| Formula | System | Theory | Remark | Result |
|---|---|---|---|---|
| amorphous In-Ga-Zn oxide (In:Ga:Zn = 2:3:1) | O atom (bonded to 1 In, 1 Ga and 1 Zn; 2.92 Å from the defect) at interstitial H (charge -1; as H on metal; nearest metals Zn at 1.7 Å, Zn at 2.0 Å, In at 2.4 Å, In at 2.8 Å and Ga at 3.6 Å) | LAK on r2SCAN geometries | such values missed their lab check; a learned potential made the glass; usually not the lowest form at this charge; includes a lasting rearrangement of the glass | electric quadrupole coupling constant C_Q of the O-17 nucleus 4.37 MHz |
| amorphous oxide with a metal composition of In:Ga:Zn = 5:1:3 | O atom (bonded to 2 In and 2 Zn; 3.74 Å from the defect) at an O vacancy with one H 3.8 Å away (charge -1; as H on metal; the missing O was bonded to 1 Ga and 2 Zn; the metals nearest to the vacant site are In at 1.6 Å, In at 1.8 Å, Zn at 1.9 Å, Zn at 3.5 Å and In at 3.6 Å) | HSE06 on r2SCAN geometries | such values missed their lab check; a learned potential made the glass; it may ionize in a larger cell; metals trap two of the electrons, and in HSE06 such forms are almost never as stable as charge +1 | electric quadrupole coupling constant C_Q of the O-17 nucleus -1.71 MHz |
| amorphous indium-gallium oxide (2:1 In:Ga) | O atom (bonded to 2 In and 1 Ga; 3.67 Å from the defect) at an O vacancy (charge +2; the missing O was bonded to 4 In; nearest metals In at 2.2 Å, In at 2.3 Å, In at 2.3 Å, In at 2.5 Å and In at 3.6 Å) | r2SCAN | such values missed their lab check; a learned potential made the glass | electric quadrupole coupling constant C_Q of the O-17 nucleus 3.54 MHz; electric-field-gradient (EFG) asymmetry η 0.54 |
| amorphous gallium-zinc oxide (1:5 Ga:Zn) | O atom (bonded to 4 Zn; 2.82 Å from the defect) at an O vacancy holding one H (charge +1; as H on metal; the missing O was bonded to 1 Ga and 2 Zn; nearest metals Ga at 1.7 Å, Zn at 1.9 Å, Zn at 2.1 Å, Ga at 3.2 Å and Zn at 3.2 Å) | HSE06 on r2SCAN geometries | such values missed their lab check; a learned potential made the glass | electric quadrupole coupling constant C_Q of the O-17 nucleus 3.50 MHz |
| amorphous oxide with a metal composition of In:Ga:Zn = 1:1:4 | O atom (bonded to 1 In, 1 Ga and 2 Zn; 3.71 Å from the defect) at an O vacancy with one H 3.0 Å away (charge -1; as H on metal; the missing O was bonded to 1 In and 2 Zn; the metals nearest to the vacant site are In at 1.5 Å, Zn at 1.7 Å, Zn at 2.6 Å, Ga at 3.1 Å and Zn at 3.1 Å) | LAK on r2SCAN geometries | such values missed their lab check; a learned potential made the glass; metals trap two of the electrons, and in HSE06 such forms are almost never as stable as charge +1; the sign means little, as η is near 1 | electric quadrupole coupling constant C_Q of the O-17 nucleus -2.79 MHz |
| amorphous oxide with a metal composition of In:Ga:Zn = 3:2:1 | O atom (bonded to 2 In and 2 Ga; 3.22 Å from the defect) at an O vacancy (charge +2; the missing O was bonded to 1 In and 2 Ga; nearest metals Ga at 1.9 Å, Ga at 2.1 Å, In at 2.1 Å, In at 3.3 Å and Ga at 3.5 Å) | HSE06 on r2SCAN geometries | such values missed their lab check; a learned potential made the glass; includes a lasting rearrangement of the glass | electric quadrupole coupling constant C_Q of the O-17 nucleus 2.99 MHz |
| amorphous In-Zn oxide (In:Zn = 1:5) | O atom (bonded to 2 In and 2 Zn; 2.67 Å from the defect) at an O vacancy holding one H (charge -1; as H on metal; the missing O was bonded to 2 In and 2 Zn; nearest metals Zn at 1.8 Å, Zn at 2.0 Å, In at 2.3 Å, In at 2.7 Å and Zn at 3.4 Å) | LAK on r2SCAN geometries | such values missed their lab check; a learned potential made the glass; it may ionize in a larger cell; metals trap two of the electrons, and in HSE06 such forms are almost never as stable as charge +1; the sign means little, as η is near 1 | electric quadrupole coupling constant C_Q of the O-17 nucleus -2.00 MHz |
| amorphous oxide with a metal composition of In:Ga:Zn = 1:2:1 | O atom (bonded to 1 In and 3 Zn; 2.78 Å from the defect) at interstitial H (charge -1; as a hydroxyl; nearest metals Ga at 2.2 Å, Zn at 2.4 Å, Zn at 2.5 Å, Ga at 2.5 Å and Zn at 2.6 Å) | r2SCAN | such values missed their lab check; a learned potential made the glass; metals trap two of the electrons, and in HSE06 such forms are almost never as stable as charge +1; includes a lasting rearrangement of the glass | electric quadrupole coupling constant C_Q of the O-17 nucleus -1.90 MHz; electric-field-gradient (EFG) asymmetry η 0.70 |
| amorphous indium-zinc oxide (5:1 In:Zn) | O atom (bonded to 4 In; 3.28 Å from the defect) at an O vacancy holding one H (charge +1; as H on metal; the missing O was bonded to 1 In and 2 Zn; nearest metals Zn at 1.8 Å, Zn at 1.9 Å, In at 2.0 Å, In at 3.2 Å and In at 3.7 Å) | LAK on r2SCAN geometries | such values missed their lab check; a learned potential made the glass | electric quadrupole coupling constant C_Q of the O-17 nucleus 3.02 MHz |
| a-InGaZnO4 (cooling rate 3 K/ps) | O atom (bonded to 1 In, 1 Ga and 1 Zn; 3.48 Å from the defect) at an O vacancy with one H 3.6 Å away (charge -1; as H on metal; the missing O was bonded to 2 In and 1 Zn; the metals nearest to the vacant site are Zn at 1.4 Å, Ga at 1.5 Å, In at 2.4 Å, Zn at 2.9 Å and Zn at 3.5 Å) | LAK on r2SCAN geometries | such values missed their lab check; a learned potential made the glass; metals trap two of the electrons, and in HSE06 such forms are almost never as stable as charge +1 | electric quadrupole coupling constant C_Q of the O-17 nucleus 4.71 MHz |
| amorphous gallium-zinc oxide (1:2 Ga:Zn) | O atom (bonded to 1 Ga and 2 Zn; 2.39 Å from the defect) at interstitial H (charge -1; as a hydroxyl; nearest metals Ga at 2.5 Å, Zn at 2.6 Å, Ga at 2.7 Å, Zn at 2.7 Å and Zn at 2.7 Å) | r2SCAN | such values missed their lab check; a learned potential made the glass; metals trap two of the electrons, and in HSE06 such forms are almost never as stable as charge +1 | electric quadrupole coupling constant C_Q of the O-17 nucleus 4.35 MHz; electric-field-gradient (EFG) asymmetry η 0.70 |
| amorphous indium-gallium oxide (1:2 In:Ga) | O atom (bonded to 3 In and 1 Ga; 3.05 Å from the defect) at an O vacancy holding one H (charge -1; as H on metal; the missing O was bonded to 2 In and 1 Ga; nearest metals In at 1.9 Å, In at 1.9 Å, Ga at 1.9 Å, In at 3.3 Å and Ga at 3.5 Å) | r2SCAN | such values missed their lab check; a learned potential made the glass; metals trap two of the electrons, and in HSE06 such forms are almost never as stable as charge +1 | electric quadrupole coupling constant C_Q of the O-17 nucleus 2.62 MHz; electric-field-gradient (EFG) asymmetry η 0.38 |